Compound, Space group, Functional, Lowest zone-centre optic mode frequency (negative when imaginary) [1/cm]
Hf5NbAl2C4, "P3m1, #156", PET-OMAD-S (machine-learned potential), 42.72
PdPtAgZn, "I4/mmm, #139", GGA-PBEsol, 90.33
Na2ScFeO4, "P2/m, #10", MACE-MPA-0 (machine-learned potential), 140.3
V7Ru, "Im-3m, #229", HISS, 116.5